Simulation summary

antifluorite dilithium selenide, element: Li by r²SCAN (remark: may include the filling of a band) => binding energy of the loosest Li atom 3.38 eV, voltage for the loosest Li atom 3.38 V
VCo₇ (space group P6̄m2, No. 187) by r2SCAN+DMFT at 600 K with a fixed double counting, paramagnetic => paramagnet's gap by DMFT 0.0 eV, largest instantaneous local moment along one axis by DMFT 1.84 μB, paramagnet's largest lasting local moment along one axis by DMFT 0.56 μB
GaGe14Bi (space group F-43m) by r²SCAN => shear modulus 45 GPa, Young's modulus 110 GPa
ScGeF7 (space group P21) by r2SCAN+rVV10 => magnetic moment 0.00 μB per atom
WMo₂O₇ (space group P4/mbm, No. 127) by r2SCAN+rVV10 => density 6.57 g/cm³, energy above competing phases 194 meV/atom, cohesive energy 6.07 eV/atom, states at Fermi level 0.21 per eV per atom
B1 beryllia by r²SCAN => density 3.50 g/cm³, energy above competing phases 504 meV/atom, cohesive energy 5.79 eV/atom; vs observed: BeO (hexagonal, P63mc): cohesive energy 6.07 eV per atom (atomization enthalpy at 298 K, thermochemical cycle); BeO (wurtzite, P63mc): density 3.03 g/cm³
2H-niobium(IV) selenide (space group P6₃/mmc, No. 194) by r²SCAN => formation energy -1.01 eV per atom
Ca₃LaAlAs₄ (space group P2₁/c, No. 14) by r²SCAN => formation energy -1.37 eV per atom
Sb₂SiTe₅ (space group P2/m, No. 10) by r2SCAN+rVV10 => density 5.67 g/cm³, energy above competing phases 47 meV/atom, cohesive energy 2.94 eV/atom
ZnIn₂S₄ (indium zinc sulfide) (space group I4̄, No. 82) by r²SCAN => bulk modulus 39 GPa
NaYIrH6 (space group F-43m) by r²SCAN => formation energy -0.55 eV per atom
(0001)-oriented V₁₂Cu₃Ga₄AlN₄ surface (space group R3, No. 146) by r²SCAN => surface energy 2.58 J/m²